First-principles data

Calculations on SmTh3Pt12 (No. 123) with r2SCAN yield a 1/α at 30.4 nm (TDDFT) of 11.4 nm, a 1/α at 58.4 nm (TDDFT) of 5.2 nm, a TDDFT reflectance at 30.4 nm of 2.91 % and a TDDFT reflectance at 58.4 nm of 17.5 %.

Calculations on CaPdIn (Pnma) with r2SCAN+rVV10 yield a hyperbolic bandwidth of 0.00 eV, a C* (CIE L*C*h) of 2, a L* value of 79, an a* (CIE 1976 L*a*b*) of 2, a b* of -1 and a minimum ħω_p over polarizations of 3.70 eV.